non-crystalline In–Ga–Zn oxide with [In]:[Ga]:[Zn] = 3:1:2, In atom (bonded to 5 O; 2.97 Å from the defect) at interstitial H (charge -1; as H on metal; nearest metals Zn at 1.7 Å, Zn at 1.7 Å, In at 3.0 Å, In at 3.2 Å and Ga at 3.3 Å); DFT-r2SCAN (remark: such values missed their lab check, which had only other elements; a learned potential made the glass; the structure isn't a minimum in HSE06; usually not the lowest form at this charge; includes a lasting rearrangement of the glass); indium-115 quadrupolar coupling C_Q: 114 MHz; asymmetry parameter η of the electric field gradient tensor: 0.79
hydrogen-occupied oxygen vacancy (one H) in a-In-Ga-Zn-O, metal atomic ratio In:Ga:Zn = 1:4:1, mean over 3 sites with 1 In + 1 Ga + 1 Zn around the site, Fermi level at the conduction band minimum, against ½O2 and ½H2; DFT-HSE06 (remark: a learned potential made the glass; not checked against measurements); charged-state formation energy (q = +1): 3.49 eV
SiH2 on the bare RuAl(110) surface, molecularly adsorbed at 1.00 per nm²; vdW-DF2 (remark: the same calculation in r2SCAN+rVV10 missed its lab check; at best metastable, as a reacted form is lower in r2SCAN+rVV10); adsorption energy E_ads (negative = exothermic): -3.02 eV
amorphous InGaZnO4, H atom (neighbours Zn at 1.58 Å (which has 4 O), Zn at 1.90 Å (4 O); nearest O at 2.32 and 2.70 Å) at an O vacancy holding one H (charge -1; as H on metal; the missing O was bonded to 1 In and 3 Zn; nearest metals In at 1.4 Å, Zn at 2.2 Å, Zn at 2.4 Å, Zn at 3.0 Å and In at 3.2 Å); HSE06 on r²SCAN geometries (remark: such values missed their lab check, which had only other elements; a learned potential made the glass; metals trap two of the electrons, and in HSE06 such forms are almost never as stable as charge +1; includes a lasting rearrangement of the glass); electric quadrupole coupling constant C_Q of the ²H nucleus: 0.078 MHz; asymmetry parameter η of the electric field gradient tensor: 0.14
F–Si(100)(2×1) with one Si–F bond per dimer atom, N atom (bonded to H and 2 C, and to Si of the surface) of intact adsorbed HNMe2, surface coverage 0.85 nm⁻²; PBEsol ΔSCF on r²SCAN+rVV10 geometries (remark: not checked against measurements); core-level N 1s binding-energy shift (relative to N bonded to H and 2 C in gaseous HNMe2): 1.41 eV
wet-etch reaction in which aqueous H3O⁺ hydrolyzes the Si-N bond of SiH2(NH2)-NHSiH3 (a molecular model of polysilazane or H-rich nitride), explicit solvation by 3 further H2O, 1 mol dm⁻³ etchant, by an associative mechanism; B3LYP-D4/C-PCM (remark: this method missed its lab check; probably overstates the barrier, as another protonated group would leave first; rough, as its top isn't a saddle; ωB97M-V's Si-N barriers are far below those from measured etch rates); increase in Gibbs energy at 25 °C across the pair of points setting the barrier in ωB97M-V: 18.5 kJ mol⁻¹
thermal ALD of RhSi on Si-terminated MnP-type RhSi(011) (axes b < a < c) from Rh(acac)3, then SiH3CH3, doses: 10 Pa for 2 s then 100 Pa for 10 s, with 5 s purges, acac: acetylacetonate; a mean-field microkinetic model on rev-vdW-DF2 (worse than guessing on published processes) (remark: this model missed its lab check; growth from the precursor alone may be false; the model has no sink for the precursor's carbon, so any that stays limits growth; self-limited growth); net areal density of Rh atoms added per cycle at 400 °C: 3.5 atoms/nm²; net areal density of Si atoms added per cycle at 400 °C: 4.6 atoms/nm²
3rd TS for Si-O cleavage with H2F3⁻(aq) as the etching species and the Si(OSiH3)F2-OSiH3 cluster standing in for SiO2, 3 further explicit waters, etchant at 1 mol/L, associative path; at this point: H transfer; B3LYP-D4/C-PCM; distance between the central Si and the leaving O: 1.845 angstrom; imag. freq. (abs. value): 467 cm^-1
*Mo(NH)F3 → *MoF3 + *NH on β-Mo2N(001) (Mo/N-terminated); RPBE//rev-vdW-DF2; intrinsic activation energy of the surface step, from the adsorbed reactant: 1.74 eV
hydroxylated m-HfO2(-111) with terminal and bridging OH coverages of 2.3 and 2.3 nm⁻², surface Hf atom (bonded to 6 O, and to O of the adsorbate; 1.8 Å below the adsorbate-free surface's top heavy atom) beside intact adsorbed BuPO3H2, surface coverage 0.76 nm⁻²; HSE06 ΔSCF on r²SCAN+rVV10 geometries (remark: its lab check passed, but had no case like this; at best metastable, as a reacted form is lower; less sure for a transition metal in a compound); Hf 4f7/2 binding energy shift relative to the substrate peak: 0.13 eV
the gas-phase reaction In(iPr)3 → InH(iPr)2 + propene; CCSD(T)//PBE0-D3(BJ) (remark: not checked against measurements); one-step activation enthalpy at 298 K: 138.0 kJ mol⁻¹
a-Al2O3 slab with 7.2 surface OH per nm², reaction O-[C2H5]* + MoO2Cl2 → O-MoO2Cl* + [C2H5]Cl at a full inhibitor layer of iodoethane (bound by EtI + H* → C2H5* + HI; 4.5 per nm²), A = 1.11 nm² per cell; HSE06-D3(BJ)//r²SCAN+rVV10 (remark: not checked against measurements; one patch of a glass that a learned potential made; the slab has a lower form); reaction energy with the products still adsorbed, referenced to the separated reactants: -1.11 eV; ΔE_rxn (separated reactants → separated products): -1.28 eV
a rearranged form of amorphous SiO2 with OH, after adsorbing 0.7 HF per nm², 1.45 nm² cell; r²SCAN+rVV10 (remark: a rebuilt layer, which a real surface needn't reach; one patch of a glass that a learned potential made); vacuum-level shift ΔE_vac from the unmodified surface, with the slab-interior potential as reference: 0.35 eV
TiReSi (P-62m), r2SCAN-relaxed structure; DFT-HSE06; specific Sharvin conductance, (0001) plane: 0.283 ×10¹⁵ S/m²; specific Sharvin conductance, (10-10) plane: 0.138 ×10¹⁵ S/m²; specific Sharvin conductance, (11-20) plane: 0.144 ×10¹⁵ S/m²; specific Sharvin conductance, (10-11) plane: 0.265 ×10¹⁵ S/m²
SiH3(NiPr2)/anatase TiO2(101) adsorption system with a bare substrate, molecularly adsorbed at 0.86 per nm²; RPBE-D3//r²SCAN+rVV10 (remark: not checked against measurements); adsorption energy E_ads (negative = exothermic): -0.88 eV
AlCl on the Al/Co-terminated (110) surface of CoAl; r²SCAN+rVV10//rev-vdW-DF2 (remark: the same calculation in rev-vdW-DF2 missed its lab check; the slab's lower magnetic state isn't used); E_ads (negative if bound): -3.54 eV; formation energy referenced to solid Al and gas-phase HCl and H2: -2.77 eV
clean Co(0001), (dimethylamino)trimethylsilane adsorbed, A = 0.84 nm² per cell; r²SCAN+rVV10; minimum N(molecule)–Co(surface) distance: 2.25 angstrom; maximum Si-N bond elongation upon adsorption: 5 %; sum of the Bader net atomic charges over the adsorbed molecule: -0.02 e
wurtzite-type GaN with lutetium substituted on 33.3% of the cation sites, (0001) film, -1% biaxial strain, one Ga32Lu16N48 SQS, single-domain; DFT-PBEsol (remark: the same calculation in r2SCAN+rVV10 missed its lab check); out-of-plane d33,f of a substrate-clamped film: 6.04 pm/V
zinc-blende Si0.5Ge0.5 (F-43m), Vac_Si-Vac_Ge, atomically ordered alloy, global-minimum geometry for each charge state q; DFT-HSE06 (remark: the spin is unsure; not checked against measurements); ε(−1/−2) − E_v: 0.65 eV; pressure coefficient of the (-1/-2) charge transition level with respect to the valence band edge: 49 meV/GPa; pressure coefficient of the depth of the (-1/-2) charge transition level below the conduction band edge: -66 meV/GPa
O out-diffusion at the Ru(10-10) surface, absorbed O (up to 2.15 Å deep) to adsorbed, each in its lowest-energy site, 1.4 atoms/nm²; RPBE + harmonic transition-state theory on rescaled rev-vdW-DF2 geometries and vibrations; rate constant at 200 °C expressed as log₁₀(k/s⁻¹): 12.5; rate constant at 300 °C expressed as log₁₀(k/s⁻¹): 12.6; rate constant at 400 °C expressed as log₁₀(k/s⁻¹): 12.7
TiN(111) covered by a complete O layer continuing the N sublattice, with H on one third of the O atoms, reaction O-H* + HfCl4 → O-HfCl3* + HCl at a full inhibitor layer of trimethoxy(propyl)silane (bound by Si(nPr)(OMe)3 + H* → SiC5H13O2* + CH4O; 1.8 per nm²), 1.62 nm² slab cell, gas phase at 10 Pa; transition-state theory on optB88-vdW//r²SCAN+rVV10 (remark: not checked against measurements; an unconfirmed saddle; other bonds change too; with estimated vibrations); log10(k_rev/s⁻¹) at 250 °C: 7.5
gas-phase reaction cyclo[C(CH2CH3)(SiH3)CHCHCHCH] → cyclo[C(CHCH3)CHCHCHCH] + SiH4; ωB97M-V//PBE0-D3(BJ) (remark: this method missed its lab check on main-group barriers); ΔH‡(298 K), single step: 282.5 kJ mol⁻¹
tantalum metal (Im-3m), point defect Bi_Ta; RPBE + defect scattering theory; residual resistivity per atomic percent in the dilute limit: 7.57 μΩ cm per at.%
bare InP(110) following chlorine adsorption, 2.7 × 10¹⁴ cm⁻² Cl added, reaction HCl(g) → Cl(surface) + 1/2 H2(g), surface area of 1.47 nm² per cell; RPBE//r²SCAN+rVV10 (remark: r2SCAN+rVV10 missed its lab check on metals; a rebuilt layer, which a real surface needn't reach); mean energy of reaction for building up this coverage from zero: -0.54 eV
alpha-germanium, Vac_Ge-Bi_Ge, M_tot = 1 μ_B at q = -2, M_tot = 0 μ_B at q = -3; HISS (remark: such values missed their lab check); vertical emission energy for radiative capture of an electron by the defect in charge state -2: 0.22 eV; vertical optical ionization energy, electron to the conduction band, initial charge state -3: 0.39 eV; vertical optical emission energy, defect to valence band, charge -3 before capture: 0.67 eV; vertical hole photoionization energy of the defect in charge state -2: 0.84 eV
copper (Fm-3m), isolated 1.86 nm thick (111) slab, slab of 9 atomic layers, ordered N adlayer (9 atoms/nm²) on the top surface; DFT-r2SCAN (remark: not checked against measurements; the adsorbed layer is unstable against desorbing as molecules); nitrogen adsorption energy ΔE_ads per adatom (referenced to ½ N2, negative if favorable, without zero-point correction): 1.93 eV
platinum monosilicide (Pnma), point defect O_i; DFT-r2SCAN (remark: not checked against measurements; the crystal distorts easily, so it may depend on the cell; may depend on the cell's size); formation energy relative to the most stable O site in the extreme Pt-rich limit, where a native defect has zero formation energy: 1.75 eV; formation energy relative to the most stable O site in the extreme Si-rich limit, where a native defect has zero formation energy: 2.31 eV; relative formation energy of O (most stable site = 0) at chemical potentials midway between the two limits: 2.03 eV
HfZrO4 (Pc), He migration by the interstitial mechanism, an ordered alloy, path: the lowest for long-range travel within one plane, charge 0; DFT-r2SCAN (remark: a rival form or path lies close; not checked against measurements); migration barrier at a hydrostatic volumetric strain of -1.5%: 1.351 eV; migration barrier at a hydrostatic volumetric strain of +1.5%: 1.432 eV; activation energy for migration under -2% biaxial strain in the (001) plane: 1.135 eV; activation energy for migration under +2% biaxial strain in the (001) plane: 1.630 eV; migration barrier E_m, uniaxially stressed along [100] to -1% strain: 1.398 eV; migration barrier E_m, uniaxially stressed along [100] to +1% strain: 1.397 eV
non-crystalline In–Ga–Zn oxide with [In]:[Ga]:[Zn] = 3:1:1, O atom (neighbours Ga at 1.80 Å (which has 4 O), In at 2.06 Å (4 O), Zn at 2.06 Å (5 O); 3.22 Å from the defect) at an O vacancy (charge 0; the missing O was bonded to 3 In and 1 Ga; nearest metals Ga at 1.6 Å, In at 1.8 Å, In at 2.4 Å, In at 2.7 Å and In at 3.4 Å); DFT-r2SCAN (remark: not checked against measurements; a learned potential made the glass; with the core hole its sign may differ); initial-state contribution to the O 1s binding energy shift from the average over O atoms in the defect-free film: -0.20 eV; initial-state O 1s core-level binding energy shift relative to the same atom in the defect-free structure: -0.42 eV
polar orthorhombic ZrO2 (space group Pca2_1) with 6.25% of the cations replaced by Y and 6.25% by Nb, (001) growth plane, +2% biaxial strain, disorder represented by a single quasi-random Zr28Y2Nb2O64 supercell; DFT-PBEsol (remark: not checked against measurements); mean static relative permittivity at constant strain: 30.3; out-of-plane static relative permittivity of the film, strain-clamped: 31.3; direction-averaged optical permittivity: 5.54; clamped static relative permittivity along a (long axis): 24.3; constant-strain static dielectric constant, b-axis component: 35.4; ε_c at fixed strain (static, polar axis): 31.3
amorphous In-Ga-Zn oxide (In:Ga:Zn = 1:2:1), Zn atom (bonded to 3 O and 1 H; to 4 O without the defect; 1.71 Å from the defect) at an O vacancy holding one H (charge -1; as H on metal; the missing O was bonded to 1 Ga and 3 Zn; nearest metals Zn at 1.7 Å, Zn at 1.8 Å, Zn at 2.3 Å, Ga at 2.8 Å and In at 3.5 Å); LAK on r²SCAN geometries (remark: such values missed their lab check; a learned potential made the glass; metals trap two of the electrons, and in HSE06 such forms are almost never as stable as charge +1); ⁶⁷Zn quadrupolar coupling constant C_Q: 21.8 MHz
5-layer stack of MoS2 in AbA BaB AcA CaC AcA stacking, sites labeled bottom to top, uppercase for anions and lowercase for cations; rev-vdW-DF2 with spin-orbit coupling (remark: not checked against measurements); E_v(Γ) vs. top-surface vacuum level: -5.554 eV; projected weight of the highest-energy valence band state on layer 1 from the bottom: 3 %; projected weight of the highest-energy valence band state on layer 2 from the bottom: 19 %; projected weight of the highest-energy valence band state on layer 3 from the bottom: 40 %; projected weight of the highest-energy valence band state on layer 4 from the bottom: 31 %; projected weight of the highest-energy valence band state on layer 5 from the bottom: 7 %